We ran DD-RSH-CAM on trigonal AlPSnS [P3m1, trigonal] and found that its calculated band gap is 1.8 eV.